## La2Ni4ZnSi3 [P-4m2]
r2SCAN results
cell volume per atom: 16.3 Å³ per atom

## Sc3AsTe3 [Pm-3m], (110) surface
r²SCAN+rVV10 results
γ_surf: 0.64 J/m2

## strontium neptunium oxide (Sr3NpO6) [R-3, no. 148], temperature: 300
r2SCAN results
four-phonon (4ph) share of scattering among the phonons responsible for heat transport at room temperature from the Peierls–Boltzmann equation in r2SCAN: 3.0 %
r2SCAN BTE mean free path Λ50 at 50% thermal conductivity accumulation at room temperature: 80.2 nm

## Sr2ZnMoO6 [P21/c]
r2SCAN results
magnetic moment: 0.00 μB/atom

## lithium tin iodide (LiSnI3) [Cmc21, no. 36]
HSE06+D3 results
E_form: -0.83 eV atom⁻¹

## ScRh6Ge4 [P-6m2]
phonons alone in r²SCAN, at 300 K results
conduction-electron mean free path at room temperature calculated with r2SCAN plus any correction for spin-orbit interaction: 6.9 nm
electron-phonon resistivity ρe-ph at room temperature: 39.86 μΩ·cm

## lanthanum gallium telluride (LaGaTe2) [P21/m, no. 11], start: r²SCAN
G0W0@r²SCAN results
lowest direct QP gap from one-shot GW starting from r2SCAN: 1.67 eV
energy difference between the lowest direct and fundamental quasiparticle gaps (G₀W₀, r²SCAN starting point): 0.06 eV

## lutetium aluminum carbide (LuAl3C3) [Pbca, no. 61]
r2SCAN results
cell volume per atom: 12.1 Å³ per atom

## copper manganese oxide (Cu3Mn3O8) [P43212, no. 96]
r²SCAN+U results
largest local moment: 2.83 Bohr magnetons
spontaneous magnetization: 0.65 T
energy change from FM to the most stable non-FM ordering: -23 meV per magnetic atom

## Cu2ZnSiTe3S [Cm, no. 8]
r2SCAN results
κL along the highest-κ direction at room temperature (r2SCAN, BTE): 6.44 W m⁻¹ K⁻¹

## Ti2InN MAX phase
r2SCAN results
E_form: -1.20 eV atom⁻¹

## hafnium zirconium oxide (HfZrO4) [P21, no. 4]
r2SCAN results
bulk elastic modulus: 214 GPa

## ZrTaOs [Imma]
Eliashberg theory (on r²SCAN's linear response, with PBEsol's spin-orbit correction) results
Sommerfeld constant from r2SCAN with any spin-orbit coupling correction included: 6.92 mJ/(mol K²)
r2SCAN superconducting critical temperature from the anisotropic Eliashberg equations with any spin–orbit coupling (SOC) correction applied: 0.7 K
λ: 0.44
superconducting critical temperature Tc from the isotropic Eliashberg equations: 0.6 K
defect-free London length λL calculated with r2SCAN, including the spin-orbit correction if any: 65 nm
r2SCAN superconducting coherence length in the clean limit, including any spin-orbit correction: 585 nm

## ZrTa3N4 [Pm-3m]
r²SCAN, from the optical spectrum results
intraband plasma energy ħω_p: 10.00 eV

## spinel ZnIn2O4 [Fd-3m]
r2SCAN results
bulk elastic modulus: 157 GPa

## lithium bismuth sulfide (Li5BiS4) [Immm, no. 71]
r²SCAN+D4 results
magnetic moment: 0.00 μB/atom